Br1 I1 Sn1 (Pnma) by rVV10 => calculated bandgap energy 2.13 eV
Pd1 V5 (P4/mmm) by WC => calculated bandgap energy 0.00 eV